Calculated properties

Formula & Space group & Case & Method & Remark & Result & lab value \\
\hline
tetragonal GaAl$_{2}$P$_{3}$ & I-4m2, #119 & - & GFN1-xTB (tight binding) & - & bulk modulus 68 GPa & - \\
Rh4CoAl3 & P3m1 & - & LDA (VWN) & - & density of states within about 0.2 eV of the Fermi energy 0.681 states/eV per atom; spin polarization near E$_{F}$ -13.19 %; largest single-site spin moment (m$_{max}$) 1.020 Bohr magnetons & - \\
rhombohedral ordered InP$_{0.4}$As$_{0.6}$ & R3m, #160 & - & PET-OMat-S (machine-learned potential) & - & bulk modulus 52 GPa & - \\
rhombohedral ordered CdS$_{0.5}$Se$_{0.5}$ & R-3m, #166 & (0001)-plane biaxial strain: +0.8% & PET-OMat-S (machine-learned potential) & - & strain energy per atom 0.961 meV per atom; mean in-plane stress σ$_{∥}$ (positive = tensile) 0.856 GPa & - \\
orthorhombic SnGeSSe & Pmc2$_{1}$, #26 & - & DFT (LDA) & - & electron effective mass m* 0.34 m_e & - \\
rhombohedral ordered Ge$_{0.9}$Si$_{0.1}$ & R3m, #160 & - & DFT (LDA) & - & atomic volume 22.0 Å^3/atom & - \\
trigonal WNb$_{3}$S$_{7}$Se & P3m1, #156 & - & GFN1-xTB (tight binding) & - & density of states within about 0.4 eV of the Fermi energy 0.762 states/eV per atom & - \\
orthorhombic Pt$_{3}$HgO$_{6}$ & Cmmm, #65 & - & MACE-MPA-0 (machine-learned potential) & - & E$_{f}$ -0.63 eV/atom & - \\
trigonal ordered W$_{0.5}$Mo$_{0.5}$N & P3m1, #156 & (0001)-plane biaxial strain: -3% & DFT-PBEsol & - & unit-cell parameter a 2.818 Å; length of lattice vector c 6.452 Å; theoretical density 11.52 g/cm^3; ⟨d$_{NN}$⟩ 1.992 Å; shortest N–neighbor distance in the first coordination shell 1.988 Å; longest N–X distance (X = first-shell neighbor) 2.050 Å & - \\
tetragonal ThSbS & P4/nmm, #129 & - & DFT-PBEsol & without LO-TO splitting & highest Γ-point phonon frequency 250 cm^-1 & - \\
polar orthorhombic hafnium dioxide & Pca2$_{1}$, #29 & - & HSE06@PBE & - & calculated band gap 6.30 eV & HfO2 (phase not stated): band gap 5.8 eV (approximate value) \\
tetragonal InScAl$_{2}$O$_{6}$ & I-42m, #121 & - & RPBE & - & atomic volume 10.2 Å^3/atom & - \\
monoclinic WReS$_{4}$ & P2$_{1}$/m, #11 & - & DFT (LDA) & - & atomic volume 17.0 Å^3/atom & - \\
Bi2AuCuS4 & Pm & +1.5% biaxial strain in the (001) plane, other dimensions held & DFT-PBEsol & - & strain energy per atom 4.964 meV per atom; mean in-plane stress σ$_{∥}$ (positive = tensile) 2.409 GPa & - \\
SbVC2 & - & sheet, +2.4% biaxial strain in its plane & DFT (r2SCAN) & - & calculated band gap 0.56 eV & - \\
Cr3Re7 & P3m1 & - & DFT-PBEsol & - & E$_{f}$ 0.17 eV/atom & - \\
orthorhombic NaScHf$_{2}$O$_{6}$ & Pmm2, #25 & under 3 GPa pressure & DFT-PBEsol & - & electron effective mass m* 0.77 m_e & - \\
HfZrTi2O8 & Pmm2 & - & DFT-PBEsol & - & E$_{f}$ -3.22 eV/atom & - \\
tetragonal cesium tetrachlorocuprate(II) & I4/mmm, #139 & - & DFT-PBE & - & DOS at E$_{F}$ 0.360 states/eV per atom; spin polarization near E$_{F}$ 18.70 %; largest single-site spin moment (m$_{max}$) 0.336 Bohr magnetons & - \\
GaAl3P3As & R3m & +1% uniaxial strain along [0001] & GFN1-xTB (tight binding) & - & atomic volume 21.8 Å^3/atom & - \\
beta-Si3N4 & P63/m & +0.75% shear strain between [11-20] and [1-100] & DFT-PBE & - & directionally averaged hole effective mass (harmonic mean) 1.043 m_e; strain energy per atom 0.205 meV per atom; shear stress 0.837 GPa & - \\
NbTaAl6 & C2/m & - & DFT-PBEsol & - & atomic volume 15.6 Å^3/atom & - \\
orthorhombic W$_{3}$Ni$_{2}$Al$_{4}$ & C222, #21 & - & MACE-MPA-0 (machine-learned potential) & - & E$_{f}$ 0.02 eV/atom & - \\
monoclinic Zr$_{2}$SbAs$_{3}$S$_{12}$ & Pm, #6 & - & r2SCAN+rVV10 & - & electron effective mass m* 0.86 m_e & - \\
orthorhombic CoCu & Cmme, #67 & - & DFT-PBE & - & magnetic moment per atom 0.86 μB/atom & - \\
orthorhombic RuCuAl & Fmmm, #69 & - & DFT-PBEsol & - & longest Ru–X distance (X = first-shell neighbor) 2.947 Å & - \\
SiNbN2 & P3m1 & - & DFT-PBE & - & atomic volume 11.1 Å^3/atom & - \\
orthorhombic Na$_{4}$Cr$_{4}$PAs$_{3}$ & Pmm2, #25 & - & DFT (LDA) & - & density of states within about 0.4 eV of the Fermi energy 0.527 states/eV per atom; spin polarization near E$_{F}$ -15.86 %; largest single-site spin moment (m$_{max}$) 2.303 Bohr magnetons & - \\
cubic AuGa$_{3}$ & Pm-3n, #223 & - & DFT-PBEsol & - & atomic volume 17.6 Å^3/atom & - \\
orthorhombic Tl$_{2}$InI$_{3}$ & Cmmm, #65 & under 1.5 GPa pressure & WC & - & electron effective mass m* 0.24 m_e & - \\
tetragonal Pb$_{2}$HfTiO$_{6}$ & P4mm, #99 & under 15 GPa pressure & PW91 & - & atomic volume 12.5 Å^3/atom & - \\
tetragonal TiTaAl$_{2}$ & P4/mmm, #123 & - & PET-OMat-S (machine-learned potential) & - & shear modulus (VRH average) 68.87 GPa; E$_{Hill}$ 175.4 GPa; elastic stiffness coefficient c$_{11}$ 262.6 GPa; elastic stiffness coefficient c$_{12}$ 42.04 GPa; elastic stiffness coefficient c$_{13}$ 97.33 GPa; elastic stiffness coefficient c$_{33}$ 167.4 GPa & - \\